DFT results

Crystal & Symmetry & Case & Theory & Remark & EA [eV] \\
\hline
monoclinic CdPbS$_4$Sn$_2$ & Pm & isolated sheet, thickness of 2 layers & HISS & doubtful & 2.75 \\
orthorhombic Cu$_2$SiTe$_3$ & Imm2 & (100) facet, film thickness 4.2 Å & r²SCAN+SOC & - & 3.86 \\
monoclinic BaN$_4$WZr & P2$_1$/m & (100) facet, film thickness 10.9 Å & HSE12s & - & 3.00 \\
hexagonal CSY$_2$ & P6$_3$/mmc & (11$\bar{2}$0) facet, film thickness 5.5 Å & DFT-LDA & - & 3.42 \\
MgCd3S2Te2 & Cm & (010) surface, 4.3 Å film & r²SCAN & - & 3.28 \\
AsRhTi & - & (110) surface slab, approximately 8 Å thick, indexed in the ordered unit cell, with Sb on the outermost As sites & HSE03 & - & 4.07 \\
monoclinic BrF$_2$HgRb & P2$_1$/m & (110) facet, film thickness 11.7 Å & GGA-PBEsol & - & 4.26 \\
Cs2SiH6 & P-3m1 & (11-20) surface, 5.7 Å film & PBEsol+D3 & - & 1.27 \\
rhombohedral AsCaHZn & R$\bar{3}$m & (11$\bar{2}$0) facet, film thickness 10.2 Å & mBEEF & - & 2.89 \\
monoclinic Br$_2$ISc & C2/m & isolated sheet, thickness of 2 layers & optPBE-vdW & - & 4.33 \\
orthorhombic BaMgO$_5$Y$_2$ & Immm & (100) facet, film thickness 5.6 Å & HSE12 & - & 1.39 \\
monoclinic Bi$_2$O$_4$Zn & C2/m & (010) facet, film thickness 6.8 Å & r²SCAN+rVV10 & - & 3.04 \\